Computed values

At the SevenNet-0 (machine-learned potential) level, Al2SbAs in P-4m2 (remark: without LO-TO splitting) shows a highest Γ-point phonon frequency of 316 cm^-1.

According to MACE-MPA-0 (machine-learned potential), ScIn4GaN6 in C2/m (remark: without LO-TO splitting) has a highest Γ-point phonon frequency of 550 cm^-1.

At the r2SCAN level, AlB2-type ThAl₂ (-1.2% uniaxial strain along [0001]) (remark: without LO-TO splitting) shows a highest Γ-point phonon frequency of 394 cm^-1.

According to PBE, V₂Ni in Fm-3m (at 6 GPa) (remark: without LO-TO splitting) has a highest Γ-point phonon frequency of 242 cm^-1.

According to MACE-MPA-0 (machine-learned potential), AuCuSnBi in P3m1 (remark: without LO-TO splitting) has a highest Γ-point phonon frequency of 168 cm^-1.

At the PBE level, Be₂RuPt in P4/mmm (at 8 GPa) (remark: doubtful; without LO-TO splitting) shows a highest Γ-point phonon frequency of 970 cm^-1.

At the SevenNet-0 (machine-learned potential) level, Sn3Se2Te in P-3m1 (+1.5% biaxial strain in the (0001) plane, other dimensions held) (remark: without LO-TO splitting) shows a highest Γ-point phonon frequency of 158 cm^-1.

According to PBE, rock salt strontium telluride in Fm-3m (+1.6% biaxial strain in the (001) plane, other dimensions held) (remark: without LO-TO splitting) has a highest Γ-point phonon frequency of 119 cm^-1.